Calculated properties

When PF/CoSi₂(110) with mixed Co/Si termination is calculated with rev-vdW-DF2, the shortest bond from adsorbate P to surface Co is 2.26 Å, the shortest bond from adsorbate P to surface Si is 2.40 Å and the F-P bond length within the adsorbate is 1.63 Å.